Relaxed structures from a DFT study of interstitial H near the interface of ZrO2/SiO2 on Si(001)

They can include metastable forms and reference structures, such as a clean host or a free molecule. Learned potentials proposed many of the starting structures, and made any amorphous part.

A periodic cell (H4O130Si122Zr33), relaxed in r2SCAN:
289
Lattice="10.8885 0 0 0 10.8885 0 1.0815 -0.3679 38.1182" pbc="T T T"
O 2.913 2.724 0.158
O 8.376 8.101 0.225
Si 4.085 3.858 0.294
Si 9.511 9.266 0.292
Si 1.647 1.732 0.438
Si 2.054 7.041 0.391
Si 4.16 9.374 0.434
Si 7.251 6.966 0.527
Si 7.563 1.799 0.586
Si 9.244 3.578 0.626
Si 2.891 0.049 1.63
Si 0.305 8.152 1.566
Si 8.544 0.024 1.739
Si 5.735 2.792 1.672
Si 3.09 5.463 1.739
Si 8.374 5.384 1.822
Si 5.694 8.199 1.774
Si 0.166 2.768 1.881
Si 4.341 1.379 2.996
Si 9.854 6.796 3.025
Si 1.601 9.532 3.024
Si 1.631 4.159 3.099
Si 7.102 9.576 3.078
Si 9.852 1.295 3.22
Si 6.995 4.104 3.186
Si 4.409 6.802 3.154
Si 5.705 0.037 4.413
Si 3.006 2.742 4.405
Si 2.989 8.194 4.415
Si 8.481 8.173 4.402
Si 8.424 2.711 4.47
Si 0.292 5.496 4.471
Si 0.334 10.842 4.52
Si 5.721 5.473 4.563
Si 1.688 1.375 5.821
Si 7.063 1.368 5.817
Si 4.334 4.085 5.835
Si 9.815 4.094 5.807
Si 7.138 6.84 5.839
Si 1.652 6.851 5.816
Si 4.367 9.547 5.795
Si 9.82 9.504 5.83
Si 3.04 0.025 7.196
Si 8.454 0.009 7.151
Si 0.301 2.735 7.169
Si 5.725 2.74 7.177
Si 3.002 5.483 7.172
Si 8.482 5.456 7.2
Si 0.299 8.168 7.201
Si 5.75 8.202 7.175
Si 9.81 1.369 8.524
Si 1.655 4.124 8.527
Si 7.094 4.088 8.543
Si 4.389 6.82 8.538
Si 1.669 9.534 8.545
Si 7.126 9.555 8.541
Si 4.406 1.387 8.562
Si 9.842 6.813 8.574
Si 5.8 0.04 9.906
Si 11.158 -0.014 9.876
Si 8.447 2.721 9.909
Si 3.052 2.799 9.875
Si 0.31 5.451 9.928
Si 5.756 5.463 9.908
Si 3.053 8.191 9.915
Si 8.476 8.19 9.916
Si 1.659 1.398 11.116
Si 4.477 9.553 11.247
Si 7.13 1.363 11.345
Si 4.422 4.118 11.311
Si 9.788 4.104 11.256
Si 1.683 6.823 11.274
Si 7.113 6.829 11.271
Si 9.816 9.538 11.32
Si 3.09 0.119 12.431
Si 11.158 2.665 12.491
Si 11.211 8.171 12.648
Si 5.788 2.757 12.704
Si 3.076 5.52 12.655
Si 8.465 5.496 12.653
Si 5.827 8.203 12.682
Si 8.444 -0.041 12.755
Si 1.64 4.041 13.763
Si 1.801 9.619 13.754
Si 4.395 1.343 13.978
Si 9.88 1.331 13.995
Si 7.132 4.144 14.082
Si 9.855 6.827 14.064
Si 4.398 6.931 14.07
Si 7.162 9.472 14.249
Si 2.719 2.515 15.128
Si 0.673 0.168 15.176
Si 11.065 5.161 15.159
Si 3.463 8.816 15.193
Si 8.82 2.977 15.27
Si 5.25 10.437 15.257
Si 5.965 5.78 15.37
O 1.676 1.367 15.658
Si 8.377 7.829 15.661
O 9.968 4.059 15.752
O 7.161 6.765 15.909
H 0.987 5.755 16.244
O 3.096 3.344 16.474
O 11.313 10.174 16.545
O 8.213 2.263 16.61
H 5.465 -0.042 16.675
O 5.138 5.37 16.716
O 2.747 8.745 16.689
O 9.027 8.038 17.189
Si 1.454 9.319 17.485
Si 2.667 3.363 18.032
O 10.118 5.809 18.027
O 0.645 8.044 18.04
Si 7.924 2.772 18.121
O 6.641 3.751 18.056
O 1.167 3.976 18.242
Si 5.367 4.736 18.177
Si 10.078 7.402 18.28
O 2.664 1.855 18.58
O 9.341 3.39 18.659
O 3.932 4.155 18.705
O 1.961 10.214 18.728
Si 10.589 4.452 18.794
O 7.399 1.561 19.024
O 5.849 5.834 19.27
Si 2.015 0.732 19.525
O 11.387 1.194 19.91
O 9.798 7.628 19.894
O 6.518 10.105 19.889
Si 7.432 0.524 20.254
O 9.024 0.183 20.414
O 10.74 4.804 20.357
Si 6.367 5.552 20.781
O 2.9 0.578 20.851
Si 10.264 0.986 21.037
O 7.762 4.78 20.967
Zr 5.623 9.063 21.297
O 6.481 7.076 21.398
O 5.238 4.649 21.525
Si 10.24 7.614 21.453
O 2.843 5.797 21.616
O 3.739 8.252 21.555
O 6.895 1.113 21.652
O 9.86 2.388 21.806
O 1.006 7.687 21.8
Zr 9.537 4.414 21.87
O 2.993 3.189 22.144
Si 3.779 4.585 22.165
Si 2.595 7.292 22.183
O 9.754 8.895 22.275
O 10.844 0.279 22.368
O 9.425 6.492 22.371
O 4.787 10.47 22.643
Zr 3.15 1.084 22.737
O 7.039 9.301 22.692
O 11.284 4.756 23.152
Zr 7.392 7.348 23.331
O 2.275 10.009 23.296
Zr 11.259 9.438 23.5
Zr 6.519 0.573 23.568
O 1.509 1.891 23.624
O 4.898 1.915 23.735
O 3.779 4.829 23.808
O 2.796 7.439 23.824
Zr 10.307 1.712 23.94
O 8.274 1.735 24.001
O 9.028 4.256 24.004
O 6.761 5.384 23.951
O 5.467 7.636 24.068
Zr 1.846 3.849 24.185
Zr 4.048 9.235 24.201
Zr 10.227 5.891 24.744
O 11.215 7.793 24.758
O 10.564 -0.111 24.888
O 8.572 7.422 24.912
Zr 7.438 3.489 25.034
O 5.92 10.056 25.048
Zr 5.086 5.882 25.076
O 3.478 0.288 25.179
O 11.009 3.025 25.354
O 1.208 5.439 25.511
O 6.56 1.543 25.653
Zr 4.501 2.099 25.803
O 5.536 3.955 25.842
O 2.707 3.008 25.928
Zr 1.935 7.258 26.068
O 3.497 8.688 26.096
O 3.627 6.017 26.517
O 6.576 6.283 26.547
O 8.515 9.728 26.585
O 9.668 5.956 26.674
Zr 8.218 7.549 26.943
Zr 6.68 10.615 26.856
O 7.902 3.675 26.965
O 1.13 9.108 26.992
Zr 2.931 10.412 27.047
Zr 10.389 10.432 26.974
O 1.407 0.765 27.096
O 9.871 1.474 27.172
Zr 0.899 2.714 27.221
O 4.671 0.745 27.452
O 6.438 8.772 27.739
Zr 6.471 4.853 28.02
O 1.731 6.792 28.14
O 9.89 7.91 28.169
O 7.226 1.073 28.335
O 10.349 3.907 28.32
O 2.237 3.709 28.418
Zr 8.831 2.476 28.548
O 4.898 3.542 28.453
Zr 3.271 5.457 28.55
O 7.987 6.108 28.722
Zr 9.937 5.843 28.895
O 5.121 6.321 28.977
O 2.749 9.568 29.004
Zr 11.661 8.499 29.132
O 10.523 10.319 29.057
Zr 5.565 1.802 29.355
O 11.708 1.879 29.573
O 7.253 3.449 29.565
Zr 5.717 8.263 29.566
O 5.341 10.441 29.844
O 3.66 1.455 30.016
O 11.018 6.952 30.293
Zr 2.308 2.949 30.357
O 9.18 1.839 30.461
O 2.819 5.095 30.474
O 7.34 8.169 30.572
Zr 3.515 10.303 30.686
Zr 10.84 0.486 30.79
O 9.537 4.624 30.927
O 0.942 9.375 31.048
O 4.375 8.437 31.098
O 5.818 2.463 31.412
Zr 7.89 3.229 31.584
O 1.919 0.871 31.811
O 1.044 3.678 31.874
Si 7.678 8.408 32.133
O 3.518 3.394 32.213
Si 10.562 4.494 32.16
O 7.058 4.941 32.268
Zr 11.152 7.89 32.343
O 9.151 7.881 32.403
O 9.845 0.08 32.504
O 2.398 7.212 32.461
O 7.418 9.96 32.495
Zr 2.511 5.182 32.637
Si 4.818 2.589 32.696
O 11.201 5.825 32.804
O 7.779 1.708 32.854
O 3.171 9.84 32.903
O 6.497 7.591 32.984
Si 8.364 0.238 33.136
O 4.233 1.125 33.1
Si 2.723 0.483 33.189
O 4.727 5.935 33.178
Zr 4.063 7.965 33.191
O 9.759 3.589 33.282
Si 6.374 5.936 33.309
O 5.435 3.303 34.031
O 11.196 8.716 34.151
O 1.917 0.78 34.524
O 2.406 5.2 34.608
O 7.193 5.822 34.718
O 8.223 0.047 34.757
Si 9.986 3.431 34.935
O 3.388 7.608 35.039
O 11.511 2.88 35.288
O 8.797 2.492 35.462
O 3.487 2.552 35.531
O 9.639 4.902 35.502
O 9.253 7.463 35.452
Si 5.116 2.8 35.566
Si 10.75 8.13 35.581
O 6.198 1.573 35.734
Si 1.962 1.955 35.65
Si 8.489 6.051 35.686
Si 2.419 6.436 35.653
Si 7.808 1.236 35.772
O 11.804 6.961 35.953
O 5.458 3.816 36.802
O 10.825 9.224 36.811
O 1.896 1.265 37.118
O 2.876 5.875 37.111
O 7.88 5.993 37.192
O 8.171 0.777 37.27
H 5.894 9.573 37.341
H 10.815 3.642 37.421
O 4.167 7.864 38.07

A periodic cell (H9O260Si244Zr66, charge +1), relaxed in HSE06:
579
Lattice="10.8885 10.8885 0 -10.8885 10.8885 0 1.0815 -0.3679 38.1182" pbc="T T T"
O -2.561 8.1 0.223
O -8.03 13.604 0.16
O 2.859 13.604 0.159
O -2.562 18.99 0.225
Si -1.424 9.257 0.293
Si -6.853 14.727 0.304
Si 4.035 14.727 0.302
Si -1.423 20.146 0.296
Si 1.6 1.718 0.431
Si 2.008 7.043 0.395
Si 1.6 12.606 0.43
Si 2.008 17.932 0.394
Si -3.682 6.964 0.518
Si -6.782 9.378 0.453
Si 4.106 9.378 0.453
Si -3.682 17.853 0.52
Si -1.709 3.564 0.642
Si -3.38 12.676 0.597
Si 7.508 12.676 0.598
Si -1.709 14.453 0.642
Si 0.247 8.138 1.572
Si -8.059 10.933 1.644
Si 2.829 10.933 1.644
Si 0.247 19.026 1.573
Si 3.028 5.448 1.736
Si -2.409 10.894 1.739
Si 8.479 10.895 1.74
Si -5.216 13.658 1.681
Si 5.672 13.659 1.681
Si 3.028 16.336 1.735
Si -2.577 5.376 1.825
Si -5.251 8.182 1.77
Si 5.637 8.182 1.771
Si -2.577 16.265 1.825
Si 0.106 2.749 1.871
Si 0.106 13.637 1.871
Si -1.101 6.785 3.021
Si -9.359 9.526 3.023
Si 1.529 9.526 3.023
Si -6.617 12.258 3.002
Si 4.271 12.258 3.002
Si -1.101 17.673 3.021
Si 1.561 4.147 3.088
Si -6.547 6.789 3.147
Si 4.341 6.789 3.148
Si -3.855 9.561 3.072
Si 7.033 9.561 3.073
Si 1.561 15.035 3.088
Si -1.103 1.284 3.212
Si -3.965 4.098 3.18
Si -1.103 12.171 3.212
Si -3.965 14.987 3.18
Si -7.975 8.181 4.408
Si -2.482 8.156 4.396
Si 2.913 8.181 4.408
Si -5.259 10.907 4.408
Si 5.629 10.907 4.409
Si -7.96 13.62 4.402
Si 2.929 13.619 4.402
Si -2.483 19.044 4.396
Si -2.539 2.7 4.458
Si 0.214 5.478 4.463
Si -10.633 10.828 4.519
Si 0.256 10.827 4.519
Si -2.539 13.588 4.458
Si 0.215 16.366 4.463
Si -5.246 5.457 4.559
Si -5.246 16.346 4.559
Si -1.156 4.083 5.796
Si 4.251 4.073 5.828
Si -3.832 6.827 5.827
Si 1.568 6.836 5.803
Si -6.603 9.535 5.784
Si -1.152 9.489 5.82
Si 4.285 9.535 5.785
Si -3.906 12.244 5.803
Si 6.982 12.244 5.803
Si -9.283 12.252 5.811
Si 1.605 12.252 5.811
Si -1.156 14.971 5.796
Si 4.251 14.961 5.828
Si -3.832 17.715 5.827
Si 1.568 17.725 5.803
Si -1.152 20.377 5.82
Si -2.526 10.878 7.139
Si 8.363 10.878 7.138
Si 0.213 2.721 7.156
Si -2.496 5.441 7.189
Si 2.91 5.465 7.161
Si -5.227 8.184 7.162
Si 0.207 8.15 7.19
Si 5.661 8.183 7.162
Si -7.937 10.898 7.184
Si 2.951 10.898 7.185
Si -5.251 13.609 7.165
Si 0.213 13.609 7.156
Si 5.638 13.61 7.165
Si -2.496 16.329 7.188
Si 2.91 16.353 7.16
Si 0.207 19.039 7.189
Si -1.173 1.355 8.5
Si -3.889 4.075 8.524
Si 1.56 4.108 8.516
Si -6.595 6.803 8.515
Si 4.294 6.803 8.517
Si -9.318 9.522 8.524
Si -3.862 9.54 8.528
Si 1.57 9.522 8.525
Si 7.026 9.54 8.527
Si -1.173 12.244 8.501
Si -3.889 14.963 8.523
Si 1.559 14.996 8.515
Si -1.145 6.8 8.563
Si -6.575 12.26 8.55
Si 4.313 12.26 8.55
Si -1.145 17.688 8.562
Si 2.952 2.777 9.865
Si -5.242 5.44 9.887
Si 0.21 5.435 9.914
Si 5.647 5.439 9.888
Si -7.937 8.174 9.885
Si -2.523 8.172 9.906
Si 2.952 8.174 9.887
Si 8.366 8.171 9.905
Si -5.195 10.906 9.899
Si 0.168 10.863 9.855
Si 5.693 10.905 9.897
Si 11.057 10.863 9.854
Si -2.541 13.59 9.883
Si 8.349 13.59 9.883
Si 2.951 13.666 9.865
Si 0.21 16.324 9.913
Si 1.559 1.373 11.102
Si 1.558 12.263 11.103
Si -1.202 4.078 11.226
Si -3.902 6.81 11.247
Si 1.586 6.814 11.248
Si 6.987 6.81 11.247
Si -6.534 9.526 11.227
Si 4.355 9.528 11.228
Si -1.203 14.967 11.226
Si 1.585 17.703 11.246
Si 4.315 4.1 11.3
Si -1.183 9.534 11.293
Si 9.705 9.534 11.291
Si -3.862 12.242 11.317
Si 7.026 12.242 11.315
Si 4.314 14.989 11.299
Si -7.923 10.967 12.431
Si 2.966 10.97 12.431
Si 0.175 2.649 12.467
Si 0.171 13.538 12.467
Si -2.552 5.458 12.602
Si 2.966 5.51 12.64
Si 0.219 8.169 12.606
Si -2.552 16.347 12.604
Si 2.965 16.4 12.637
Si 0.218 19.057 12.605
Si -5.207 8.173 12.664
Si 5.682 8.173 12.662
Si -2.557 10.846 12.729
Si 8.331 10.845 12.726
Si -5.212 13.615 12.69
Si 5.675 13.614 12.688
Si 1.533 4.036 13.746
Si 1.53 14.928 13.74
Si -9.223 9.599 13.774
Si 1.666 9.601 13.772
Si -1.16 6.812 13.958
Si -6.613 12.198 13.957
Si -1.107 12.21 13.966
Si 4.275 12.202 13.96
Si 9.782 12.208 13.96
Si -1.16 17.703 13.959
Si -6.636 6.916 14.084
Si 4.255 6.916 14.083
Si -3.876 15.008 14.059
Si 7.011 15.008 14.055
Si -3.883 9.473 14.181
Si 7.003 9.475 14.179
Si 2.621 2.509 15.106
Si 0.04 5.176 15.096
Si 2.618 13.406 15.104
Si 0.043 16.068 15.096
Si 0.559 0.18 15.192
Si -2.167 2.966 15.223
Si -7.608 8.776 15.248
Si 3.279 8.774 15.244
Si 0.562 11.071 15.192
Si -2.163 13.86 15.23
Si -5.79 10.399 15.257
Si 5.096 10.4 15.257
Si -5.032 5.764 15.351
Si 5.859 5.766 15.353
Si -2.646 7.841 15.499
Si 8.241 7.846 15.498
O 1.562 1.386 15.641
O 1.562 12.281 15.638
O -1.052 4.082 15.704
O -1.048 14.976 15.708
O -3.825 6.761 15.806
O 7.066 6.764 15.814
H 0.819 5.802 16.187
H 0.824 16.692 16.187
O 3.052 3.301 16.46
O 3.034 14.215 16.453
O 0.322 10.25 16.596
O -2.711 13.113 16.58
O 8.169 13.096 16.564
O 0.316 21.137 16.599
O 2.5 8.656 16.717
H -5.513 10.826 16.659
H 5.376 10.824 16.659
O 2.501 19.555 16.726
O 5.135 5.394 16.767
O 5.134 16.286 16.768
O -1.977 8.097 16.991
O -1.972 18.998 16.99
Si 1.296 9.367 17.561
Si 1.295 20.263 17.564
Si 2.586 3.389 18.002
O -0.849 5.934 18.049
Si 2.587 14.283 18.001
O 6.484 14.446 17.981
O -4.398 14.458 18.002
O 1.073 4.003 18.122
Si -3.009 13.635 18.077
Si 7.871 13.621 18.061
O -0.849 16.836 18.057
Si 5.315 4.66 18.182
Si -1.094 7.525 18.233
O 1.077 14.906 18.152
Si 5.318 15.544 18.177
Si -1.097 18.426 18.234
O 0.345 8.26 18.258
O 0.352 19.151 18.276
O -1.655 3.491 18.544
O 2.651 12.806 18.629
O -1.648 14.396 18.568
O 3.829 4.208 18.677
Si -0.381 4.514 18.685
O -8.928 10.269 18.741
O 1.977 10.267 18.724
O -8.253 12.808 18.653
O 3.83 15.101 18.676
Si -0.378 15.421 18.706
O -3.389 12.42 19.049
O 7.486 12.411 19.039
O -4.964 5.584 19.362
O 5.914 5.602 19.363
Si -8.845 11.649 19.582
Si 2.06 11.647 19.563
O -1.857 7.772 19.676
O -1.847 18.689 19.683
O 0.542 1.234 19.996
O -4.236 10.114 20.039
O 6.619 10.114 20.049
O 0.558 12.132 19.959
O -0.162 4.745 20.264
Si -3.348 11.458 20.326
Si 7.514 11.455 20.322
O -0.163 15.686 20.284
O -1.767 11.138 20.549
O 9.098 11.114 20.532
Si -4.509 5.212 20.87
O -7.974 11.468 20.931
O 2.932 11.475 20.912
Si -4.51 16.113 20.867
Si -0.546 1.033 21.141
O -3.058 4.577 21.143
Si -0.493 11.911 21.137
O -3.069 15.451 21.135
Si -1.682 8.012 21.272
H 1.162 18.411 21.341
Si -1.683 18.906 21.284
Zr -4.908 8.837 21.355
Zr 5.981 8.831 21.382
O 5.312 15.041 21.519
O -5.592 15.081 21.527
O -4.536 6.674 21.589
O 6.391 6.693 21.579
O -6.788 8.23 21.717
O -0.509 8.962 21.667
O -3.831 12.097 21.724
O 7.063 12.115 21.72
O 3.278 16.62 21.704
O -0.396 19.729 21.67
O 3.248 5.765 21.772
Zr -1.165 4.489 21.872
Zr -1.185 15.353 21.88
O -0.879 2.422 21.963
O 4.144 8.236 21.963
O -0.854 13.305 21.953
O -1.558 6.608 22.134
O -3.032 8.585 22.079
O 7.889 8.636 22.086
O -1.585 17.488 22.125
O 2.887 3.148 22.248
O 2.863 14.038 22.232
O 1.582 18.488 22.202
Si 3.908 4.383 22.288
O 1.55 7.69 22.263
Si 3.919 15.236 22.269
O 0.166 11.178 22.427
O 10.922 11.152 22.45
Si 3.14 18.051 22.399
Si 3.02 7.194 22.476
O -5.557 10.283 22.672
O 5.364 10.301 22.669
Zr -7.731 11.932 22.829
Zr 3.14 11.918 22.824
O 0.394 4.792 23.234
Zr 0.69 9.232 23.216
O 0.397 15.712 23.216
O -8.346 9.919 23.349
Zr 0.634 20.225 23.326
Zr -3.302 6.66 23.399
O 2.587 9.964 23.377
Zr -3.309 17.538 23.414
Zr -4.302 11.751 23.62
Zr 6.567 11.766 23.616
O -5.998 12.831 23.688
O 4.869 12.843 23.677
O 1.582 1.805 23.773
O 1.605 12.715 23.815
O 3.86 4.602 23.941
O -4.421 5.048 23.931
O 3.854 15.515 23.91
O -4.415 15.926 23.944
O -2.037 4.894 24.022
O -2.032 15.77 24.017
O 3.357 18.147 24.038
Zr -0.483 1.578 24.067
O 3.353 7.219 24.143
O -5.023 7.649 24.121
O 5.889 7.635 24.14
Zr -0.452 12.438 24.052
O -2.478 12.894 24.091
O 8.404 12.904 24.104
Zr 1.854 3.828 24.246
Zr 4.433 9.219 24.244
Zr 1.853 14.726 24.234
Zr -6.449 9.249 24.287
O 0.588 18.73 24.734
Zr -0.463 6.034 24.828
O 0.574 7.841 24.783
O -0.248 10.633 24.85
Zr -0.475 16.912 24.827
O -2.168 7.464 24.873
O 10.657 10.621 24.853
O -2.151 18.346 24.872
O -4.658 10.171 24.998
O 6.236 10.175 24.987
Zr 5.034 5.947 25.103
Zr -3.378 14.516 25.144
Zr 7.501 14.535 25.14
Zr 5.042 16.836 25.095
O -7.187 11.183 25.17
O 3.718 11.207 25.2
O 0.114 13.984 25.343
O 0.123 3.074 25.354
O 1.383 5.483 25.547
O 1.381 16.388 25.537
O -4.303 12.579 25.632
O 6.569 12.594 25.625
Zr -6.342 13.092 25.828
Zr 4.531 13.088 25.83
O 2.713 3.002 25.978
O 2.714 13.93 25.977
O 5.582 14.923 26.042
Zr 2.141 7.317 26.137
O -7.197 8.754 26.145
O 3.711 8.767 26.146
O -5.299 14.905 26.051
Zr 2.124 18.196 26.16
O -4.189 6.286 26.441
O 6.708 6.28 26.447
O 3.756 6.031 26.633
O -2.28 9.781 26.636
O 8.604 9.782 26.623
O 3.741 16.937 26.612
O -1.101 6.015 26.704
O -1.086 16.912 26.709
Zr -2.579 7.596 26.886
Zr 8.305 7.596 26.89
Zr -0.36 10.438 26.92
Zr -4.069 10.668 26.886
Zr 6.801 10.666 26.872
O 1.473 0.784 27.004
O -2.898 3.764 27.034
O 1.288 9.139 27.01
Zr 10.508 10.431 26.957
Zr -7.869 10.469 27.05
Zr 3.029 10.467 27.046
O 1.482 11.687 26.997
O -2.891 14.651 27.036
O 1.271 20.018 27.006
O -0.954 1.474 27.158
O -0.947 12.369 27.162
Zr 0.947 2.734 27.273
Zr 0.943 13.628 27.253
O -6.178 11.776 27.45
O 4.721 11.783 27.465
O -4.392 8.844 27.695
O 6.505 8.842 27.697
Zr -4.377 4.925 28.019
Zr -4.377 15.811 28.024
O -0.906 7.952 28.136
O -0.911 18.855 28.14
O 1.903 6.88 28.187
O 1.89 17.758 28.186
O -0.49 3.936 28.32
O -3.619 12.043 28.313
O 7.272 12.04 28.303
O -0.488 14.83 28.325
O 2.269 3.766 28.441
O 2.263 14.647 28.442
Zr 8.894 13.392 28.546
Zr 3.367 5.481 28.641
Zr -1.985 13.392 28.551
O -5.961 14.562 28.594
O 4.923 14.569 28.587
Zr 3.371 16.351 28.636
O -2.856 6.197 28.667
O -2.851 17.086 28.667
Zr -0.922 5.886 28.884
Zr -0.921 16.773 28.889
O -5.679 6.401 28.969
O 5.216 6.401 28.981
O -8.094 9.692 29.016
O 2.8 9.696 29.024
O -0.261 10.347 29.013
O 10.625 10.35 29.025
Zr 0.837 8.528 29.131
Zr 0.835 19.413 29.139
Zr -5.276 12.783 29.362
Zr 5.612 12.776 29.355
O 0.896 1.89 29.517
Zr -5.101 8.335 29.544
Zr 5.79 8.338 29.548
O 0.885 12.779 29.526
O -3.575 14.366 29.559
O 7.309 14.361 29.556
O -5.476 10.501 29.799
O 5.42 10.507 29.806
O -7.155 12.407 30.029
O 3.733 12.409 30.028
O 0.167 6.963 30.254
O 0.168 17.854 30.258
Zr 2.348 2.974 30.359
O -1.643 12.752 30.434
O 9.251 12.754 30.43
Zr 2.34 13.856 30.359
O 2.873 5.108 30.514
O -3.498 8.229 30.55
O 2.874 16 30.505
O 7.394 8.228 30.551
Zr -7.267 10.369 30.678
Zr 3.624 10.373 30.681
Zr 0.001 11.378 30.756
Zr 10.893 11.389 30.765
O -1.327 4.643 30.925
O -1.324 15.535 30.926
O 0.917 9.374 31.042
O 0.921 20.266 31.044
O -6.446 8.496 31.061
O 4.448 8.499 31.066
O -5.032 13.394 31.414
O 5.856 13.393 31.412
Zr -2.958 14.147 31.579
Zr 7.927 14.147 31.576
O 1.953 0.881 31.769
O 1.071 3.692 31.847
O 1.951 11.767 31.767
O 1.074 14.588 31.85
Si -0.294 4.506 32.15
Si -3.17 8.426 32.12
Si 7.721 8.426 32.121
O 3.532 3.407 32.218
O 3.532 14.298 32.212
Si -0.293 15.399 32.153
O -3.806 4.946 32.264
Zr 0.282 7.899 32.336
O -3.804 15.835 32.267
Zr 0.285 18.791 32.343
O 2.433 7.225 32.432
O -1.706 7.874 32.372
O 2.434 18.115 32.432
O -1.702 18.767 32.373
O -3.422 9.97 32.498
O 7.471 9.971 32.496
O -1.007 10.987 32.453
O 9.885 10.993 32.457
Zr 2.534 5.196 32.647
Zr 2.537 16.086 32.645
Si -6.049 13.498 32.688
Si 4.837 13.498 32.684
O 0.359 5.836 32.775
O -3.058 12.611 32.805
O 7.831 12.612 32.803
O 0.359 16.729 32.779
O -4.359 7.602 32.943
O 6.534 7.603 32.945
O -7.685 9.857 32.862
O 3.201 9.856 32.865
O -6.632 12.019 33.043
O 4.252 12.02 33.041
Si -2.474 11.147 33.111
Si 8.415 11.149 33.112
O 4.756 5.966 33.154
Zr -6.808 7.978 33.163
Zr 4.078 7.977 33.164
Si -8.142 11.383 33.158
Si 2.742 11.382 33.157
O 4.755 16.854 33.153
O -1.092 3.611 33.275
Si -4.489 5.955 33.291
Si 6.401 5.957 33.292
O -1.092 14.502 33.276
O -5.453 14.196 34.032
O 5.433 14.195 34.03
O 0.296 8.724 34.132
O 0.297 19.617 34.136
O 1.928 0.795 34.48
O 1.925 11.684 34.479
O 2.438 5.232 34.597
O 2.439 16.122 34.595
O -3.682 5.845 34.699
O -2.619 10.969 34.73
O 8.269 10.97 34.73
O -3.681 16.735 34.7
Si -0.884 3.445 34.934
Si -0.884 14.334 34.934
O 3.418 7.632 35.005
O 3.42 18.521 35.003
O 0.637 2.886 35.282
O 0.637 13.775 35.283
O -1.624 7.463 35.441
O -2.078 13.396 35.441
O 8.81 13.396 35.442
O -1.623 18.352 35.443
O 3.495 2.528 35.515
O -1.245 4.912 35.493
O 3.494 13.416 35.514
O -1.244 15.801 35.494
Si 1.967 1.945 35.636
Si 2.445 6.472 35.638
Si -0.137 8.143 35.57
Si 1.966 12.833 35.635
Si -5.769 13.677 35.565
Si 5.118 13.676 35.563
Si 2.447 17.36 35.637
Si -0.136 19.033 35.574
Si -2.395 6.059 35.68
O -4.673 12.462 35.698
O 6.215 12.462 35.697
Si -2.394 16.948 35.681
Si -3.062 12.139 35.754
Si 7.826 12.14 35.755
O 0.941 6.994 35.916
O 0.943 17.883 35.915
O -0.083 9.214 36.814
O -5.449 14.672 36.816
O 5.438 14.671 36.814
O -0.082 20.103 36.817
O 1.886 1.24 37.09
O 2.871 5.902 37.095
O 1.886 12.129 37.09
O 2.873 16.791 37.093
O -3.022 5.997 37.172
O -3.021 16.886 37.173
O -2.727 11.686 37.254
O 8.16 11.686 37.255
H -0.157 3.616 37.425
H -5.054 9.584 37.36
H 5.835 9.583 37.36
H -0.157 14.505 37.425
O -6.785 7.881 38.09
O 4.104 7.881 38.09
